Calculated properties

PBEsol gives Sr2Se3S3 (P1, #1) a hole mass (harmonic mean over directions) of 0.437 m_e, a shear modulus (Hill average) of 12.67 GPa, a Young's modulus (Hill average) of 33.92 GPa, a highest zone-centre vibration of the computed cell of 357.0 cm⁻¹, an energy of mixing from SrSe3 and SrS3 in the Pc structure of 2.832 meV/atom and a Poisson's ratio (Hill average) of 0.338.
r2SCAN gives Cu2Ga2SO3 (Cm, #8) (remark: doubtful) a hole mass (harmonic mean over directions) of 0.784 m_e.
PBEsol gives CdAgPO4 (I-4, #82) a hole mass (harmonic mean over directions) of 3.773 m_e, a shear modulus (Hill average) of 9.41 GPa, a Young's modulus (Hill average) of 26.94 GPa, an elastic constant C11 of 93.33 GPa and an elastic constant C12 of 77.91 GPa.
HSE06 predicts that Mg6S2Te3Se (P1, #1) (remark: doubtful) has a hole mass (harmonic mean over directions) of 0.756 m_e.
r²SCAN+D3(BJ) gives Rb2GaScO4 (P2/m, #10) (remark: doubtful) a hole mass (harmonic mean over directions) of 1.265 m_e.
LDA predicts that ZrRhAs (F-43m) has a hole mass (harmonic mean over directions) of 0.369 m_e, a shear modulus (Hill average) of 64.56 GPa, a Young's modulus (Hill average) of 172.1 GPa, an elastic constant C11 of 238.9 GPa and an elastic constant C12 of 138.3 GPa.
MS0 predicts that Rb2Na2HfTe4 (C222) has a hole mass (harmonic mean over directions) of 0.970 m_e.
BEEF-vdW predicts that RbGeH2 (C2, #5) has a hole mass (harmonic mean over directions) of 1.741 m_e.
rev-vdW-DF2 gives Na2HgSnS4 (I-4, #82) a hole mass (harmonic mean over directions) of 0.646 m_e.
PBEsol gives In2Al5As4P3 (R3m, #160) a hole mass (harmonic mean over directions) of 0.257 m_e, a shear modulus (Hill average) of 37.55 GPa, a Young's modulus (Hill average) of 96.02 GPa, an elastic constant C11 of 129.0 GPa and an elastic constant C12 of 46.83 GPa.
r2SCAN predicts that Ti2Rh2BiAs (P-4m2) has a hole mass (harmonic mean over directions) of 0.561 m_e.
PBEsol gives K2SF6 (Fm-3m, #225) (remark: doubtful) a hole mass (harmonic mean over directions) of 5.014 m_e.
PBEsol gives NaMgSb (F-43m, #216) a hole mass (harmonic mean over directions) of 0.222 m_e, a shear modulus (Hill average) of 20.95 GPa, a Young's modulus (Hill average) of 52.12 GPa, an elastic constant C11 of 62.25 GPa and an elastic constant C12 of 19.82 GPa.
r2SCAN gives Li6AsSb (P-6m2, #187) a hole mass (harmonic mean over directions) of 0.439 m_e.
PBEsol predicts that KNaZn2P2 (P-3m1) has a hole mass (harmonic mean over directions) of 0.199 m_e, a shear modulus (Hill average) of 30.30 GPa, a Young's modulus (Hill average) of 73.79 GPa, an elastic constant C11 of 140.3 GPa and an elastic constant C12 of 42.04 GPa.
SOGGA gives CsZnBiBr6 (P312, #149) (remark: doubtful) a hole mass (harmonic mean over directions) of 5.492 m_e.